Computed values

formula & symmetry & case & method & remark & E$_{m}$ in the (010) plane (w/o ZPE) [eV] & diffusion barrier in the (010) plane with r2SCAN zero-point correction [eV] \\
\hline
TiSi2 & Fddd & O migration by the interstitial mechanism, with a the shortest axis and c the longest & PBEsol on rescaled r2SCAN geometries & not checked against measurements; reaching this path from the most stable site may cost more & 0.50 & 0.48 \\